Simulation summary

Crystal & Case & Theory & Remark & Result \\
\hline
amorphous 1:3:6 indium-gallium-zinc oxide & Ga atom (bonded to 4 O; 3.85 Å from the defect) at an O vacancy holding one H (charge -1; as H on metal; the missing O was bonded to 2 In, 1 Ga and 1 Zn; nearest metals In at 2.0 Å, Zn at 2.0 Å, Ga at 2.5 Å, In at 2.6 Å and Zn at 3.1 Å) & HSE06 on r2SCAN geometries & such values missed their lab check; a learned potential made the glass; the structure isn't a minimum in HSE06; metals trap two of the electrons, and in HSE06 such forms are almost never as stable as charge +1; includes a lasting rearrangement of the glass & C_Q (e²qQ/h) of ⁷¹Ga 17.9 MHz \\
amorphous In-Ga-Zn oxide (In:Ga:Zn = 1:3:2) & Ga atom (bonded to 5 O; 3.77 Å from the defect) at an O vacancy holding one H (charge -1; as H on metal; the missing O was bonded to 2 In, 1 Ga and 1 Zn; nearest metals In at 2.0 Å, In at 2.2 Å, Ga at 2.2 Å, Zn at 2.3 Å and Ga at 3.5 Å) & DFT (r2SCAN) & such values missed their lab check; a learned potential made the glass; metals trap two of the electrons, and in HSE06 such forms are almost never as stable as charge +1 & C_Q (e²qQ/h) of ⁷¹Ga 22.8 MHz; quadrupolar asymmetry parameter ηQ 0.09 \\
amorphous InGaZnO4 of low density (5.53 g/cm³) & Ga atom (bonded to 4 O at 1.81 to 1.87 Å), defect-free, quenched sample 3 & LAK on r2SCAN geometries & such values missed their lab check; a learned potential made the glass & C_Q (e²qQ/h) of ⁷¹Ga 17.3 MHz \\
gallium zinc oxide (amorphous, 2 Ga per 1 Zn) & Ga atom (neighbours O at 1.83, 1.84 and 1.91 Å; H at 1.55 Å; nearest metal Zn at 3.05 Å; 1.55 Å from the defect) at an O vacancy holding two H (charge 0; as two H on metals; the missing O was bonded to 3 Ga; nearest metals Ga at 1.9 Å, Ga at 2.0 Å, Ga at 2.4 Å, Ga at 3.3 Å and Ga at 3.4 Å) & LAK on r2SCAN geometries & such values missed their lab check; a learned potential made the glass & C_Q (e²qQ/h) of ⁷¹Ga -18.3 MHz; quadrupolar asymmetry parameter ηQ 0.76 \\
amorphous 3:1:1 indium-gallium-zinc oxide & Ga atom (neighbours O at 1.80, 1.84, 1.88 and 1.88 Å; nearest metal Zn at 2.83 Å; 2.07 Å from the defect) at an O vacancy (charge +2; the missing O was bonded to 3 In and 1 Ga; nearest metals Ga at 2.1 Å, In at 2.5 Å, In at 2.5 Å, In at 2.7 Å and In at 3.3 Å) & DFT (r2SCAN) & such values missed their lab check; a learned potential made the glass & C_Q (e²qQ/h) of ⁷¹Ga 32.7 MHz; quadrupolar asymmetry parameter ηQ 0.29 \\
indium gallium oxide (amorphous, 3 In per 1 Ga) & Ga atom (bonded to 5 O; 3.43 Å from the defect) at interstitial H (charge +1; as a hydroxyl; nearest metals In at 2.7 Å, In at 2.8 Å, In at 2.8 Å, In at 3.0 Å and In at 3.0 Å) & LAK on r2SCAN geometries & such values missed their lab check; a learned potential made the glass; includes a lasting rearrangement of the glass; the sign means little, as η is near 1 & C_Q (e²qQ/h) of ⁷¹Ga -16.0 MHz \\
indium gallium oxide (amorphous, 1 In per 1 Ga) & Ga atom (bonded to 5 O; 3.64 Å from the defect) at an O vacancy (charge +2; the missing O was bonded to 1 In and 2 Ga; nearest metals Ga at 2.3 Å, Ga at 2.3 Å, Ga at 2.6 Å, Ga at 2.8 Å and In at 3.1 Å) & DFT (r2SCAN) & such values missed their lab check; a learned potential made the glass & C_Q (e²qQ/h) of ⁷¹Ga -27.9 MHz; quadrupolar asymmetry parameter ηQ 0.19 \\
amorphous Ga₂O₃ & Ga atom (bonded to 5 O; 3.90 Å from the defect) at an O vacancy holding one H (charge -1; as H on metal; the missing O was bonded to 3 Ga; nearest metals Ga at 1.7 Å, Ga at 1.8 Å, Ga at 2.5 Å, Ga at 3.0 Å and Ga at 3.7 Å) & LAK on r2SCAN geometries & such values missed their lab check; a learned potential made the glass; metals trap two of the electrons, and in HSE06 such forms are almost never as stable as charge +1 & C_Q (e²qQ/h) of ⁷¹Ga -11.3 MHz \\
amorphous 3:2:1 indium-gallium-zinc oxide & Ga atom (bonded to 4 O; 3.66 Å from the defect) at an O vacancy (charge +2; the missing O was bonded to 2 In and 1 Ga; nearest metals In at 2.2 Å, Ga at 2.3 Å, In at 2.6 Å, In at 3.0 Å and Ga at 3.4 Å) & LAK on r2SCAN geometries & such values missed their lab check; a learned potential made the glass & C_Q (e²qQ/h) of ⁷¹Ga 12.3 MHz \\
gallium zinc oxide (amorphous, 1 Ga per 5 Zn) & Ga atom (bonded to 4 O; 3.06 Å from the defect) at an O vacancy holding one H (charge -1; as H on metal; the missing O was bonded to 4 Zn; nearest metals Zn at 1.7 Å, Zn at 2.1 Å, Zn at 2.2 Å, Zn at 2.7 Å and Ga at 3.1 Å) & HSE06 on r2SCAN geometries & such values missed their lab check; a learned potential made the glass; it may ionize in a larger cell; metals trap two of the electrons, and in HSE06 such forms are almost never as stable as charge +1 & C_Q (e²qQ/h) of ⁷¹Ga -19.4 MHz \\
indium gallium oxide (amorphous, 1 In per 5 Ga) & Ga atom (bonded to 5 O at 1.81 to 2.30 Å), non-defective cell, melt-quench realization 1 & r2SCAN with semicore states & such values missed their lab check; a learned potential made the glass & C_Q (e²qQ/h) of ⁷¹Ga -29.3 MHz \\
gallium zinc oxide (amorphous, 1 Ga per 2 Zn) & Ga atom (bonded to 4 O; 3.19 Å from the defect) at an O vacancy holding one H (charge +1; as H on metal; the missing O was bonded to 2 Ga and 1 Zn; nearest metals Ga at 1.8 Å, Zn at 1.9 Å, Zn at 2.5 Å, Ga at 3.2 Å and Zn at 3.6 Å) & HSE06 on r2SCAN geometries & such values missed their lab check; a learned potential made the glass; includes a lasting rearrangement of the glass & C_Q (e²qQ/h) of ⁷¹Ga -26.5 MHz \\
amorphous 2:3:1 indium-gallium-zinc oxide & Ga atom (bonded to 4 O; 3.26 Å from the defect) at interstitial H (charge +1; as a hydroxyl; nearest metals Ga at 2.6 Å, Zn at 2.6 Å, Ga at 2.6 Å, Ga at 2.9 Å and Ga at 3.3 Å) & HSE06 on r2SCAN geometries & such values missed their lab check; a learned potential made the glass & C_Q (e²qQ/h) of ⁷¹Ga 16.7 MHz \\
amorphous 5:1:3 indium-gallium-zinc oxide & Ga atom (neighbours O at 1.89, 1.91, 1.98 and 2.11 Å; H at 1.61 Å; nearest metal In at 2.99 Å; 1.61 Å from the defect) at an O vacancy holding one H (charge -1; as H on metal; the missing O was bonded to 1 Ga and 2 Zn; nearest metals In at 1.6 Å, In at 1.8 Å, Zn at 1.9 Å, Zn at 3.5 Å and In at 3.6 Å) & HSE06 on r2SCAN geometries & such values missed their lab check; a learned potential made the glass; it may ionize in a larger cell; metals trap two of the electrons, and in HSE06 such forms are almost never as stable as charge +1 & C_Q (e²qQ/h) of ⁷¹Ga 10.5 MHz; quadrupolar asymmetry parameter ηQ 0.80 \\
amorphous Ga-Zn oxide (Ga:Zn = 1:1) & Ga atom (neighbours O at 1.83, 1.85 and 1.91 Å; H at 1.56 Å; nearest metal Zn at 2.85 Å; 1.56 Å from the defect) at interstitial H (charge -1; as H on metal; nearest metals Ga at 1.6 Å, Zn at 2.4 Å, Ga at 3.0 Å, Ga at 3.2 Å and Zn at 3.3 Å) & DFT (r2SCAN) & such values missed their lab check; a learned potential made the glass; usually not the lowest form at this charge & C_Q (e²qQ/h) of ⁷¹Ga -21.0 MHz; quadrupolar asymmetry parameter ηQ 0.87 \\
amorphous In-Ga-Zn oxide (In:Ga:Zn = 1:2:1) & Ga atom (bonded to 4 O; 3.56 Å from the defect) at interstitial H (charge -1; as a hydroxyl; nearest metals Zn at 2.3 Å, Zn at 2.4 Å, Ga at 2.5 Å, In at 2.7 Å and In at 3.0 Å) & HSE06 on r2SCAN geometries & such values missed their lab check; a learned potential made the glass; metals trap two of the electrons, and in HSE06 such forms are almost never as stable as charge +1 & C_Q (e²qQ/h) of ⁷¹Ga -9.6 MHz \\
amorphous Ga-Zn oxide (Ga:Zn = 5:1) & Ga atom (bonded to 4 O; 3.74 Å from the defect) at an O vacancy (charge 0; the missing O was bonded to 3 Ga; nearest metals Ga at 1.5 Å, Ga at 1.6 Å, Ga at 2.2 Å, Ga at 3.4 Å and Ga at 3.7 Å) & HSE06 on r2SCAN geometries & such values missed their lab check; a learned potential made the glass; the sign means little, as η is near 1 & C_Q (e²qQ/h) of ⁷¹Ga -24.0 MHz \\
amorphous In-Ga-Zn oxide (In:Ga:Zn = 4:2:3) & Ga atom (bonded to 4 O; 2.88 Å from the defect) at an O vacancy holding two H (charge +2; as one H on metal and a hydroxyl; the missing O was bonded to 3 In; nearest metals In at 2.1 Å, In at 2.5 Å, Zn at 2.8 Å, In at 2.9 Å and Zn at 3.4 Å) & DFT (r2SCAN) & such values missed their lab check; a learned potential made the glass; the sign means little, as η is near 1 & C_Q (e²qQ/h) of ⁷¹Ga -20.4 MHz; quadrupolar asymmetry parameter ηQ 0.96 \\
amorphous 2:1:1 indium-gallium-zinc oxide & Ga atom (bonded to 4 O; 3.77 Å from the defect) at an O vacancy holding one H (charge -1; as H on metal; the missing O was bonded to 3 In and 1 Zn; nearest metals Ga at 1.6 Å, In at 1.7 Å, In at 2.4 Å, Zn at 3.0 Å and In at 3.6 Å) & LAK on r2SCAN geometries & such values missed their lab check; a learned potential made the glass; metals trap two of the electrons, and in HSE06 such forms are almost never as stable as charge +1 & C_Q (e²qQ/h) of ⁷¹Ga 19.2 MHz \\
amorphous 2:2:1 indium-gallium-zinc oxide & Ga atom (bonded to 5 O at 1.86 to 2.13 Å) (the lower in coupling of 2 such), non-defective cell, melt-quench realization 5 & HSE06 on r2SCAN geometries & such values missed their lab check; a learned potential made the glass & C_Q (e²qQ/h) of ⁷¹Ga -10.9 MHz \\